## InO(OH) [Pmn2₁]
DFT (r2SCAN) results
remark: signs depend on the cell's orientation
NLO coefficient d31: 2.11 pm/V
NLO coefficient d32: -1.56 pm/V
NLO coefficient d33: 0.25 pm/V